Computed values

## rhombohedral La<sub>2</sub>NiMnO<sub>6</sub>, (10-11) surface, terminated by half a plane of Ni, with O beneath
r²SCAN+U results
energy separation of unfilled surface states below the conduction-band bottom: 0.19 eV
mean tensile surface stress (τ<sub>11</sub> + τ<sub>22</sub>)/2: -0.5 N/m

## CuRuF6 in P-1, (10-1) surface, ending in half a plane of F over 2 F and CuRu
r2SCAN meta-GGA results
energy separation of unfilled surface states below the conduction-band bottom: 0.10 eV
mean tensile surface stress (τ<sub>11</sub> + τ<sub>22</sub>)/2: 1.6 N/m

## NiGeO<sub>3</sub> in R-3, (0001) surface, Ni-terminated, with 3 O beneath
r²SCAN+U results
energy separation of unfilled surface states below the conduction-band bottom: 0.65 eV
mean tensile surface stress (τ<sub>11</sub> + τ<sub>22</sub>)/2: -1.1 N/m

## SrTm<sub>2</sub>O<sub>4</sub> in Pnma, (100) surface, terminated by half a plane of Sr, with O, O, Tm<sub>2</sub>O, O, O, Tm<sub>2</sub>O, O, O, 2 Sr and O beneath
r2SCAN meta-GGA results
remark: 4f levels left out
energy separation of unfilled surface states below the conduction-band bottom: 1.41 eV
mean tensile surface stress (τ<sub>11</sub> + τ<sub>22</sub>)/2: -0.5 N/m

## BiMnO(AsO<sub>4</sub>) in P-1, (001) surface, terminated by half a plane of O, with Mn beneath
r²SCAN+U results
energy separation of unfilled surface states below the conduction-band bottom: 0.11 eV
mean tensile surface stress (τ<sub>11</sub> + τ<sub>22</sub>)/2: -0.5 N/m

## LiSr3SbO6 in R-3c, (01-12) surface, ending in half a plane of LiSr over O
r2SCAN meta-GGA results
energy separation of unfilled surface states below the conduction-band bottom: 1.15 eV
mean tensile surface stress (τ<sub>11</sub> + τ<sub>22</sub>)/2: 0.4 N/m

## AgCrHfS<sub>4</sub> in Imma, (101) surface, terminated by half a plane of Cr, with Ag beneath
r2SCAN meta-GGA results
energy separation of unfilled surface states below the conduction-band bottom: 0.83 eV
mean tensile surface stress (τ<sub>11</sub> + τ<sub>22</sub>)/2: -0.4 N/m

## Sr<sub>2</sub>VO(PO<sub>4</sub>)<sub>2</sub> in Cc, (010) surface, terminated by 2 O, with Sr and P beneath
r²SCAN+U results
energy separation of unfilled surface states below the conduction-band bottom: 0.16 eV
mean tensile surface stress (τ<sub>11</sub> + τ<sub>22</sub>)/2: 1.1 N/m